First-principles data

According to r²SCAN+rVV10, C/1H-WS₂ (one C atom, pristine free-standing monolayer) (remark: not checked against measurements) has a further energy gain over its best ordinary site (at a site where it displaces an atom of the sheet, at coarser settings) of 1.73 eV.